First-principles data

r2SCAN+rVV10 gives one CH4 molecule in low-density amorphous SiO2 network (one amorphous cell, at its Si10O10 ring bottleneck, nearest atom 2.07 Å from the center in the gas-free matrix, minimum penetrant–matrix distance H–O 2.31 Å) (remark: the glass is a bond-switching model) a length of the jump through the saddle point of 4.1 Å, a Δr_max of the glass atoms (initial to final state of the jump) of 1.3 Å, a hopping barrier for that one jump from its shallower minimum, using coarser settings of 0.52 eV and a barrier height of that single hop above the lower of its two minima, at coarser numerical settings of 0.69 eV.